Simulation summary

ωB97M-V//ωB97X-D3(BJ) run on gas-phase oxidative addition Ru(cod)(CO)2 + HCl → RuH(cod)Cl(CO)2, cod: 1,5-cyclooctadiene (remark: this method missed its lab check on transition metals' reaction enthalpies) finished: enthalpy of reaction at 298 K = -153.5 kJ mol⁻¹, ΔrG(100 °C, 1 bar) = -95.9 kJ mol⁻¹, ΔrG(200 °C, 1 bar) = -80.3 kJ mol⁻¹, ΔrG(300 °C, 1 bar) = -64.7 kJ mol⁻¹, ΔrG(400 °C, 1 bar) = -49.2 kJ mol⁻¹
PW6B95-D3(BJ)//ωB97X-D3(BJ) run on vapor-phase abstraction reaction of (ethylbenzene)(1,3-butadiene)ruthenium with F to Ru(cyclo[C(CHCH3)CHCHCHCHCH])(CH2CHCHCH2) + HF, PhEt: ethylbenzene (remark: the same calculation in ωB97M-V missed its lab check on transition metals' reaction enthalpies) finished: enthalpy of reaction at 298 K = -194.6 kJ mol⁻¹
r2SCAN-D4//ωB97X-D3(BJ) run on the gas-phase protolysis Pt(CH3)2(cod) + (CH3)3CNH2 → Pt((CH3)3CNH)(CH3)(cod) + CH4, cod: 1,5-cyclooctadiene (remark: the same calculation in ωB97M-V missed its lab check on transition metals' reaction enthalpies) finished: enthalpy of reaction at 298 K = -9.0 kJ mol⁻¹
PW6B95-D3(BJ)//ωB97X-D3(BJ) run on gas-phase ligand exchange Ru(acac)2(CO)2 + Al(CH3)2Cl → Ru(acac)Cl(CO)2 + Al(acac)(CH3)2, acac: acetylacetonate (remark: not checked against measurements) finished: enthalpy of reaction at 298 K = -35.7 kJ mol⁻¹
PBE0-D3(BJ)//ωB97X-D3(BJ) run on gas-phase abstraction Ir(ethylcyclopentadienyl)(CO)2 + OH → Ir(cyclo[C(CHCH3)CHCHCHCH])(CO)2 + H2O (remark: the same calculation in ωB97M-V missed its lab check on transition metals' reaction enthalpies) finished: enthalpy of reaction at 298 K = -124.7 kJ mol⁻¹
CCSD(T)//ωB97X-D3(BJ) run on gas-phase protonolysis MoO2F2 + (CH3)3CNH2 → MoO2((CH3)3CNH)F + HF (remark: the same calculation in ωB97M-V missed its lab check on transition metals' reaction enthalpies) finished: enthalpy of reaction at 298 K = 8.1 kJ mol⁻¹
r2SCAN-D4//ωB97X-D3(BJ) run on gas-phase formation of NbH3Cl2 and BH2Cl from NbH2Cl3 and BH3 via ligand exchange (remark: not checked against measurements) finished: enthalpy of reaction at 298 K = 36.4 kJ mol⁻¹
PW6B95-D3(BJ)//ωB97X-D3(BJ) run on addition channel of the gas-phase RuOF4 + H2S reaction leading to Ru(OH)(SH)F4 (remark: not checked against measurements; spin-contaminated) finished: enthalpy of reaction at 298 K = -40.3 kJ mol⁻¹
ωB97M-V//ωB97X-D3(BJ) run on gas-phase protolysis SiH(CH3)3 + CH3C(O)OH → SiH(CH3)2(OC(CH3)(O)) + CH4 finished: enthalpy of reaction at 298 K = -103.0 kJ mol⁻¹, ΔrG(100 °C, 1 bar) = -93.4 kJ mol⁻¹, ΔrG(200 °C, 1 bar) = -90.2 kJ mol⁻¹, ΔrG(300 °C, 1 bar) = -87.0 kJ mol⁻¹, ΔrG(400 °C, 1 bar) = -83.6 kJ mol⁻¹
r2SCAN-D4//ωB97X-D3(BJ) run on gas-phase formation of TiH2Br2 and AlH2Br from TiHBr3 and AlH3 via ligand exchange (remark: not checked against measurements) finished: enthalpy of reaction at 298 K = 44.6 kJ mol⁻¹
CCSD(T)//ωB97X-D3(BJ) run on the gas-phase oxidative addition Ru(CO)3 + SiHCl3 → RuH(SiCl3)(CO)3 (remark: the same calculation in ωB97M-V missed its lab check on transition metals' reaction enthalpies) finished: enthalpy of reaction at 298 K = -186.5 kJ mol⁻¹
r2SCAN-D4//ωB97X-D3(BJ) run on the gas-phase oxidative addition TaHCp2 + SiH4 → TaH2(SiH3)Cp2 (remark: the same calculation in ωB97M-V missed its lab check on transition metals' reaction enthalpies; strong spin-orbit coupling is left out) finished: enthalpy of reaction at 298 K = -141.5 kJ mol⁻¹